Simulation summary

* amorphous InGaZnO4 of low density (5.53 g/cm³), O atom (bonded to 3 Ga; 2.79 Å from the defect) at an O vacancy holding one H (charge +1; as H on metal; the missing O was bonded to 1 In, 1 Ga and 1 Zn; nearest metals Zn at 1.9 Å, In at 2.1 Å, Ga at 2.7 Å, Zn at 3.4 Å and Zn at 3.4 Å): HSE06 on r2SCAN geometries (remark: such values missed their lab check; a learned potential made the glass; includes a lasting rearrangement of the glass) electric quadrupole coupling constant C_Q of the O-17 nucleus -3.66 MHz
* hydroxylated α-cristobalite SiO2(101) with 4.9 single silanols per nm², reaction O-SiH2(NEt2)* → O-SiH2(NHEt)* + CH2=CH2 (alkene elimination; following O-H* + SiH2(NEt2)2 → O-SiH2(NEt2)* + HNEt2; the grafted Si is bonded to one O of the surface), A = 1.63 nm² per surface cell: HSE06-D3(BJ)//r2SCAN+rVV10 (remark: not checked against measurements) E_act 2.23 eV, Eb,rev referenced to the adsorbed products 1.32 eV